Within r2SCAN meta-GGA, Zr$_{12}$Li$_{3}$O$_{8}$N$_{8}$ (R-3m) is found to have a calculated band gap of 0.00 eV. Cr$_{16}$AuBi$_{3}$Ag$_{3}$NaO$_{56}$ (I4) was studied in r2SCAN meta-GGA, where its calculated band gap equals 1.29 eV. Within PBE0, AcSr$_{3}$O$_{3}$N (Immm) is found to have a calculated band gap of 2.14 eV. Within HSE06 hybrid DFT, HfBi$_{4}$PbSr$_{10}$O$_{24}$ (P-1) is found to have a calculated band gap of 2.34 eV.